Simulation summary

Q: What does OFR2 give for hexagonal As$_3$Ba$_5$ [No. 193]?
A: The calculated band gap is 0.00 eV.

Q: What does LAK give for a neutral V vacancy in VNbO4 [C2/c] (24-atom cell)?
A: The calculated gap between filled and empty levels is 0.668 eV.

Task: estimate the DFT (PBEsol) result for a tetragonal iridium oxide(101) slab [No. 136] (12.9 Å thick layer).
Answer: surface energy 1.94 J/m2

Q: What does HSE12 give for a 2D slab of rhombohedral I$_2$OTh [No. 160] (1 ML)?
A: The ionization potential is 6.62 eV.